{"compound": "monoclinic HfZrFe2Cu", "space_group": "Cc, No. 9", "method": "HSE", "remark": "doubtful: it includes the strain energy of another functional's geometry", "enthalpy of mixing ΔH_mix from the C2/c end members Zr2Fe2Cu and Hf2Fe2Cu [meV atom⁻¹]": -0.021}